Within HSE06, the (H_i + W_Hf) complex in monoclinic HfO2 in No. 14 (charge -1, spin 1, about C1 symmetry, nucleus: Hf with 7 O at 2.03 to 2.27 Å, 3.3 Å from the atom with the most spin) (remark: hardly checked against measurements for such a metal; the isotropic part lacks core polarization) is found to have a ¹⁷⁷Hf HFC principal value Aii (lowest in magnitude) of 11.7 MHz, a ¹⁷⁷Hf A-tensor eigenvalue of intermediate magnitude of 12.2 MHz and a largest-magnitude principal value of the ¹⁷⁷Hf hyperfine tensor of 13.0 MHz.